First-principles data

* free pair of neutral rubidium and hafnium atoms, lowest state found, classical two-body scattering using the repulsive portion of V(R), COM collision energy: scalar-relativistic MP2 (remark: not checked against measurements) momentum transfer cross-section σ<sub>mt</sub> at a collision energy of 100 eV 5.12 Å², momentum transfer cross-section σ<sub>mt</sub> at a collision energy of 300 eV 3.21 Å², momentum transfer cross-section σ<sub>mt</sub> at a collision energy of 1000 eV 1.79 Å², momentum transfer cross-section σ<sub>mt</sub> at a collision energy of 3000 eV 0.995 Å²
* gas-phase reaction Si(NEt2)4 → SiH(NEt2)3 + EtN=CHMe: transition-state theory on PBE0-D3(BJ) (remark: not checked against measurements) log10(k∞/s⁻¹) at 200 °C -21.9, log10(k∞/s⁻¹) at 300 °C -15.7, log10(k∞/s⁻¹) at 400 °C -11.3
* one additional H atom incorporated in an amorphous Ta<sub>50</sub>N<sub>32</sub>O<sub>18</sub> matrix, most stable site in one supercell, with Ta atoms at 2.00, 2.03 and 2.03 Å: DFT-r2SCAN (remark: a learned potential made the glass) Bader charge on H -0.49 e, H partial volume (approx.) 1.3 Å^3, maximum atomic displacement in the host (occurring for N) 0.06 angstrom
* the gas-phase dissociation SiH2F⁺ → SiHF⁺ + H: ωB97M-V//ωB97X-D3(BJ) (remark: not checked against measurements) fragmentation energy at 0 K 3.81 eV
* bare (100) face of TiN, reaction Mo(PhEt)2 → C16H19Mo* + H* (by C-H scission, on the surface's metal atoms; Mo(PhEt)2 = bis(ethylbenzene)molybdenum) at a full inhibitor layer of bis(dimethylamino)dimethylsilane (bound by SiMe2(NMe2)2 → SiC4H12N* + C2H6N*; 1.1 per nm²), slab cell with a surface area of 1.78 nm²: r²SCAN+rVV10 transition-state Bader charge of the reacting Ti atom 1.90 e, transition-state Bader charge of the reacting C atom -0.28 e, transition-state Bader charge of the reacting H atom -0.13 e
* amorphous ZrO<sub>2</sub>/amorphous Al<sub>2</sub>O<sub>3</sub> heterostructure, O atom (bonded to 3 Al at 1.77 to 1.84 Å; 2.6 Å from the defect's centre; 3.8 Å into the amorphous Al2O3 from the interface) at an O vacancy (charge +2; 5.2 Å into the amorphous Al2O3 from the interface) in a stack: r²SCAN ΔSCF on HSE06 geometries (remark: atoms' shifts narrowly missed their lab check; one small model of the interface; includes a wider rearrangement of the stack) ΔE<sub>B</sub>(O 1s) relative to the same atom in the defect-free system 0.55 eV
* am-InGaZnO<sub>4</sub>, In atom (bonded to 5 O; 3.18 Å from the defect) at an O vacancy holding one H (charge -1; as H on metal; the missing O was bonded to 1 In, 1 Ga and 1 Zn; nearest metals In at 1.8 Å, Zn at 1.9 Å, Ga at 2.1 Å, In at 2.7 Å and In at 3.5 Å): HSE06 on r²SCAN geometries (remark: such values missed their lab check, which had only other elements; a learned potential made the glass; it may ionize in a larger cell; metals trap two of the electrons, and in HSE06 such forms are almost never as stable as charge +1) C_Q (e²qQ/h) of ¹¹⁵In -164 MHz
* amorphous oxide of In and Zn in the atomic ratio 1:1, O atom (bonded to 1 In and 3 Zn; 2.90 Å from the defect) at an O vacancy holding one H (charge +1; as H on metal; the missing O was bonded to 1 In and 3 Zn; nearest metals Zn at 1.9 Å, In at 1.9 Å, Zn at 2.1 Å, Zn at 2.6 Å and Zn at 3.3 Å): LAK on r²SCAN geometries (remark: such values missed their lab check; a learned potential made the glass; the sign means little, as η is near 1) ¹⁷O QCC (C_Q) -2.09 MHz
* cubic LiRh<sub>2</sub>Ge (space group Fm-3m, No. 225), DFT-r2SCAN optimised crystal structure: r²SCAN + SOC ρλ at constant λ 11.1 ×10⁻¹⁶ Ω m²
* wurtzite zinc(II) oxide, H–vacancy complex (H<sub>i</sub>–Vac<sub>O</sub>), total magnetic moment 1 μB for q = +2 and 0 μB for q = +1, metastable configuration at q = +1: HISS + one-dimensional multiphonon theory with HSE06 coupling (remark: one charge is never the lowest (negative U); the pair isn't bound at some charges; near or past the s-wave limit, so it only shows fast capture; such values missed their lab check badly, and real capture can be far faster) electron-capture cross section of the +2 charge state at room temperature, direct multiphonon process 5.7e-14 cm²
* an isolated pair of neutral Be and La atoms, lowest electronic state found, spin-unrestricted: scalar-relativistic r²SCAN (remark: spin-contaminated, so the true ground state's may differ) net number of unpaired spins at a separation of 0.5 Å 1, net number of unpaired spins at a separation of 1.8 Å 1, net number of unpaired spins at a separation of 2 Å 3, net number of unpaired spins at a separation of 2.2 Å 3
* second transition state in the aqueous cleavage of the Si-O bond of Si(OH)F2-OSiH3 (a cluster model of SiO2) by acetic acid, 3 further explicit waters, etchant at 1 mol/L, associative path; at this point: Si-O breaks and 2 H transfers: ωB97M-V/SMD//B3LYP-D4 Si-O Wiberg bond order (bond to the leaving group) 0.21, IAO atomic charge at the Si centre 2.02 e, IAO charge q(O) of the leaving atom -0.88 e
* clean (111) surface of copper, SiH2I2 adsorbed on a full inhibitor layer of butanethiol (bound by BuSH → C4H9S* + ½ H2; 6.1 per nm²), less one molecule per cell,, slab cell with a surface area of 1.48 nm²: optB88-vdW//r²SCAN+rVV10 (remark: not checked against measurements) E<sub>ads</sub> of the molecule (negative = bound) -0.90 eV
* vanadium on Hf's site in free-standing monolayer 1T-HfS2: rev-vdW-DF2 (remark: such values missed their lab check) E(0/+2) - E<sub>VBM</sub> -0.52 eV, E<sub>CBM</sub> - E(0/+2) 1.74 eV, ε(+2/0) vs. vacuum -7.04 eV
* α-cristobalite SiO<sub>2</sub>(101) with 4.9 Q3 silanols (single Si-OH) per nm², reaction O-WF5* + AlHMe2 → O-WHF4* + AlMe2F (ligand swap with a co-reactant; following O-H* + WF6 → O-WF5* + HF; the grafted W is bonded to one O of the surface), lateral cell area of 1.63 nm²: RPBE//r²SCAN+rVV10 (remark: not checked against measurements) adsorption energy prior to reaction, negative for binding -0.51 eV, overall reaction energy, from separated reactants to separated products -0.30 eV, reaction energy at the most stable site found, from separated reactants to separated products 0.14 eV, reaction energy ΔE, separated reactants → adsorbed products (before desorption) -0.72 eV, E<sub>des</sub> of the gaseous product 0.42 eV
* hydroxylated monoclinic HfO<sub>2</sub>(-111) with 2.3 terminal OH, 2.3 bridging OH and 2.3 H<sub>2</sub>O per nm², etch step *Hf + *OH + HF(g) + HF(g) → *Hf-F + HF(g) + H2O(g) (HF turning OH into H2O, with a second HF as the proton's relay), A = 1.31 nm² per surface cell: ωB97M-V//r²SCAN+rVV10 (remark: not checked against measurements; a better way to the gas may need less; the product is barely a minimum) total desorption energy of both gaseous products 2.05 eV
* amorphous Si<sub>3</sub>N<sub>4</sub> with 4.3×10¹⁴ cm⁻² NH<sub>2</sub> and 4.3×10¹⁴ cm⁻² NH, reaction N-H* + Ge2H6 → N-GeH3* + GeH4, 1.16 nm² supercell, gas pressure 10 Pa: transition-state theory on optB88-vdW//r²SCAN+rVV10 (remark: r2SCAN+rVV10 missed its lab check on sticking probabilities; its edge-sharing tetrahedra may be unusually reactive; one patch of a glass that a learned potential made; the slab has a lower form) log10 of the net rate per site in s⁻¹ at 150 °C, ignoring competing reactions -10.1, log10 of the net rate per site in s⁻¹ at 250 °C, ignoring competing reactions -8.1, log10 of the net rate per site in s⁻¹ at 350 °C, ignoring competing reactions -6.7, log10 of the net rate per site in s⁻¹ at 450 °C, ignoring competing reactions -5.7
* vacant O site near the interface of SiO<sub>2</sub> on both polar faces of GaN, 0.7 Å into the amorphous SiO2 from interface 1, the Ga face, (0001), of GaN against SiO2, total charge +2, reaction: H in the O vacancy + H on a nearby anion → the vacancy + H2: r²SCAN + harmonic transition-state theory (remark: one path at one site in one model; only H's modes are counted; no tunnelling; not checked against measurements) k<sub>r</sub>,H/k<sub>r</sub>,D at 125 °C 1.6, k<sub>r</sub>,H/k<sub>r</sub>,D at 400 °C 1.8
* surface reaction Co(CH<sub>2</sub>CHCH<sub>2</sub>)(CO)<sub>3</sub>(ads) + H(ads) → Co(CO)<sub>3</sub>(ads) + CH<sub>3</sub>CHCH<sub>2</sub>(ads) on Co/Si-terminated CoSi(100): harmonic transition-state theory on r²SCAN+rVV10//rev-vdW-DF2 (remark: the same calculation in rev-vdW-DF2 missed its lab check on barriers; the saddle is only one stage's, and another may be higher; DFT didn't follow the whole path; the slab's lower magnetic state isn't used) common logarithm of the rate constant of the back reaction in s⁻¹ per site, at 300 °C and unit coverages -10.5
* bare C54-TiSi2(001), surface Ti atom (bonded to 8 Si, and to F of the adsorbate; 0.1 Å above the adsorbate-free surface's top heavy atom) beside intact adsorbed SiF4, coverage 0.64 per nm²: RPBE ΔSCF on r²SCAN+rVV10 geometries (remark: its lab check passed, but had no case like this; the thin slab distorts; the surface is metastable, as it has a lower form; a bond of the surface opens) Ti 2p3/2 binding energy shift relative to the substrate peak 0.79 eV
* HfO + Cl⁺ dissociation channel of isolated HfOCl⁺: ωB97M-V//ωB97X-D3(BJ) (remark: not checked against measurements) fragmentation energy at 0 K 9.53 eV
* gas-phase reaction of Mo(CO)5 with CH3CH2I giving the oxidative-addition product Mo(C2H5)I(CO)5: PW6B95-D3(BJ)//ωB97X-D3(BJ) (remark: the same calculation in ωB97M-V missed its lab check on transition metals' reaction enthalpies; a species has a lower, rearranged form) Δ<sub>r</sub>H(298 K) -35.7 kJ/mol
* AlMe3 adsorbed on amorphous Al2O3 with 7.2 OH per nm², coverage 0.90 per nm², reacted: split into AlC2H6 (on O) and CH3 (on Al), 1 Al-C bond opened: rev-vdW-DF2//r²SCAN+rVV10 (remark: not checked against measurements; one small patch, and a learned potential made the glass; counts from the monomer, though the vapour can be largely dimers; the surface is metastable, as it has a lower form; other products may be lower) reactive chemisorption energy, gas-phase reference (negative = exothermic) -1.70 eV
* clean (110) surface of molybdenum, MoOCl4 adsorbed on a full inhibitor layer of (dimethylamino)trimethylsilane (bound by SiMe3(NMe2) → SiC5H14N* + ½ H2; 2.0 per nm²), 1.54 nm² supercell, gas pressure 10 Pa: transition-state theory on r²SCAN+rVV10 (remark: not checked against measurements; the inhibitors move aside, over an unknown barrier; with estimated vibrations) log10 θ<sub>eq</sub> of the intact molecule at 400 °C, neglecting reactions 0.0